Calculations on monoclinic CuRbTe3 in C2/c, No. 15 with PBEsol yield a formation energy of -0.34 eV per atom.
With PBEsol, we obtain for Li2AgPSe4 in I-42m a formation energy of -0.52 eV per atom.
With r2SCAN, we obtain for monoclinic Zn3Si2GeP6 in C2, No. 5 a formation energy of -0.32 eV per atom.
With LDA, we obtain for monoclinic CuFe2Hf2 in C2/c, No. 15 (remark: doubtful: it includes the strain energy of another functional's geometry) a formation energy of -0.18 eV per atom.
With SevenNet-0 (machine-learned potential), we obtain for orthorhombic Ni4La4Ge2AsP in Imm2, No. 44 a formation energy of -0.94 eV per atom.
With WC, we obtain for cubic cadmium peroxide a formation energy of -0.66 eV per atom.
Calculations on orthorhombic SnPbCd2Rb4 in Amm2, No. 38 with vdW-DF-cx yield a formation energy of -0.25 eV per atom.
Calculations on TiNb2Ge2 in P4/mbm with PBEsol yield a formation energy of -0.62 eV per atom.
Calculations on cubic InAu2Gd in Fm-3m, No. 225 with HSE06 (remark: doubtful: it includes the strain energy of another functional's geometry) yield a formation energy of -0.71 eV per atom.
Calculations on cubic WK3S4 in I-43m, No. 217 with PBEsol yield a formation energy of -0.95 eV per atom.
With LDA, we obtain for monoclinic ZnBa2AsSb in P21/m, No. 11 (remark: doubtful: it includes the strain energy of another functional's geometry) a formation energy of -0.89 eV per atom.
Calculations on monoclinic WMoZr6N12 in Cm, No. 8 with SCAN+rVV10 (remark: doubtful: it includes the strain energy of another functional's geometry) yield a formation energy of -1.49 eV per atom.
Calculations on orthorhombic Ru5Ta2W in Fmm2, No. 42 with rev-vdW-DF2 (remark: doubtful: it includes the strain energy of another functional's geometry) yield a formation energy of -0.14 eV per atom.
With HSE06, we obtain for triclinic Ga4NiCo3Pt4 in P-1, No. 2 (remark: doubtful: it includes the strain energy of another functional's geometry) a formation energy of -0.60 eV per atom.
With r2SCAN, we obtain for monoclinic niobium diphosphide in C2/m, No. 12 a formation energy of -0.77 eV per atom.
Calculations on triclinic Mg2HgCd3O6 in P1, No. 1 with r2SCAN yield a formation energy of -1.61 eV per atom.